Calculations on rhombohedral Ga4Al3P3Sb4 (R3m, No. 160) (strained +6.75% in shear between [0001] and [1-100]) with r2SCAN yield an E(ε) − E(0) of 12.95 meV atom⁻¹ and a shear stress of 2.484 GPa.
Calculations on trigonal AlB5N6 (P3m1, No. 156) ((0001)-plane biaxial strain: +2.25%, cell clamped out of plane) with PET-OMAD-S (machine-learned potential) yield an E(ε) − E(0) of 16.91 meV atom⁻¹ and a ⟨σ∥⟩ (tension positive) of 17.32 GPa.
Calculations on hexagonal RbScO2 (P6_3/mmc, No. 194) (uniaxially strained by -1% along [1-100]) with PBEsol yield an E(ε) − E(0) of 0.891 meV atom⁻¹ and a uniaxial tensile stress (negative in compression) of -2.000 GPa.
Calculations on Ba2LaNbO6 (I4/m) (+1.6% uniaxial strain along [100], other dimensions held) with PET-OMAD-S (machine-learned potential) yield an E(ε) − E(0) of 1.694 meV atom⁻¹ and a uniaxial tensile stress (negative in compression) of 2.128 GPa.
With OFR2, we obtain for tetragonal Si3Ge2Sn (I-4m2, No. 119) (uniaxially strained by +1.2% along [001]) an E(ε) − E(0) of 0.712 meV atom⁻¹ and a uniaxial tensile stress (negative in compression) of 1.107 GPa.
Calculations on rhombohedral ordered Al0.5Ga0.5N (R3m, No. 160) ((0001) in-plane biaxial strain of -1.6%) with r2SCAN yield an E(ε) − E(0) of 8.861 meV atom⁻¹ and a ⟨σ∥⟩ (tension positive) of -8.351 GPa.
Calculations on tetragonal Na2HgSe2 (I4/mmm, No. 139) ((001)-plane biaxial strain: +1.6%, cell clamped out of plane) with r2SCAN yield an E(ε) − E(0) of 2.356 meV atom⁻¹ and a ⟨σ∥⟩ (tension positive) of 0.765 GPa.
With r²SCAN+D3(BJ), we obtain for Hf2TiS5Se (Cm) (+4.5% uniaxial strain along [100], other dimensions held) an E(ε) − E(0) of 4.368 meV atom⁻¹ and a uniaxial tensile stress (negative in compression) of 1.275 GPa.
Calculations on trigonal Ga3AlAsSb3 (P3m1, No. 156) (uniaxially strained by -1% along [11-20]) with PET-OMAD-S (machine-learned potential) yield an E(ε) − E(0) of 0.692 meV atom⁻¹ and a uniaxial tensile stress (negative in compression) of -0.799 GPa.
Calculations on BaSi2 (P4332) (+2.4% biaxial strain in the (001) plane) with SOGGA yield an E(ε) − E(0) of 7.903 meV atom⁻¹ and a ⟨σ∥⟩ (tension positive) of 2.187 GPa.
With TM, we obtain for cubic Ca2Sn (Fm-3m) (-2% uniaxial strain along [001]) an E(ε) − E(0) of 3.499 meV atom⁻¹ and a uniaxial tensile stress (negative in compression) of -1.320 GPa.
With CHGNet 0.3.0 (machine-learned potential), we obtain for beta′-molybdic anhydride ((001) in-plane biaxial strain of -2%) (remark: doubtful) an E(ε) − E(0) of 2.997 meV atom⁻¹ and a ⟨σ∥⟩ (tension positive) of -1.207 GPa.
With GAM, we obtain for orthorhombic CrSi2 (chromium disilicide) (Fddd, No. 70) ((001) in-plane biaxial strain of +2%) an E(ε) − E(0) of 14.23 meV atom⁻¹ and a ⟨σ∥⟩ (tension positive) of 10.83 GPa.
Calculations on tetragonal LaPdMnGe2 (I-4m2, No. 119) ((110) in-plane biaxial strain of +1%) with SevenNet-0 (machine-learned potential) yield an E(ε) − E(0) of 1.292 meV atom⁻¹ and a ⟨σ∥⟩ (tension positive) of 1.075 GPa.
With LDA, we obtain for Mg3CdS4 (P-43m) (-2.25% uniaxial strain along [001], other dimensions held) an E(ε) − E(0) of 2.758 meV atom⁻¹ and a uniaxial tensile stress (negative in compression) of -1.729 GPa.
With PBEsol, we obtain for orthorhombic Cs2Pd2PtSe4 (Fmmm, No. 69) ((010) in-plane biaxial strain of -0.75%) an E(ε) − E(0) of 0.310 meV atom⁻¹ and a ⟨σ∥⟩ (tension positive) of -0.228 GPa.
With PBEsol, we obtain for Be2Hg2STe3 (Pmm2) (-3% biaxial strain in the (001) plane) an E(ε) − E(0) of 10.43 meV atom⁻¹ and a ⟨σ∥⟩ (tension positive) of -2.263 GPa.
Calculations on monoclinic Ag2Sc2S3Se (C2, No. 5) ((001)-plane biaxial strain: +2%, cell clamped out of plane) with r2SCAN yield an E(ε) − E(0) of 7.278 meV atom⁻¹ and a ⟨σ∥⟩ (tension positive) of 2.242 GPa.
Calculations on triclinic SnHfSiGeO7 (P1, No. 1) (under uniaxial strain of -3.6% in the [001] direction, other dimensions fixed) with r2SCAN yield an E(ε) − E(0) of 8.375 meV atom⁻¹ and a uniaxial tensile stress (negative in compression) of -5.732 GPa.
Calculations on orthorhombic Sc2S2Te (Immm, No. 71) ((100)-plane biaxial strain: +4.5%, cell clamped out of plane) with r2SCAN yield an E(ε) − E(0) of 38.64 meV atom⁻¹ and a ⟨σ∥⟩ (tension positive) of 4.957 GPa.
Calculations on tetragonal CsKRb2Mg4P4 (I4mm, No. 107) ((100) in-plane biaxial strain of +1%) with MACE-MPA-0+D3(BJ) (machine-learned potential) yield an E(ε) − E(0) of 1.150 meV atom⁻¹ and a ⟨σ∥⟩ (tension positive) of 0.703 GPa.
Calculations on trigonal Ga4N3As (P3m1, No. 156) ((10-10) in-plane biaxial strain of +1.5%) with r²SCAN+D3(BJ)-ATM (remark: doubtful) yield an E(ε) − E(0) of 4.532 meV atom⁻¹.
With r²SCAN+D3(BJ), we obtain for orthorhombic LuScTe2BrCl (Pmm2, No. 25) ((001) in-plane biaxial strain of -1.5%) an E(ε) − E(0) of 4.632 meV atom⁻¹ and a ⟨σ∥⟩ (tension positive) of -1.643 GPa.
Calculations on Hg4ZnSe2Te3 (Imm2) (+1.5% shear strain between [001] and [010]) with PBEsol yield an E(ε) − E(0) of 0.469 meV atom⁻¹ and a shear stress of 0.325 GPa.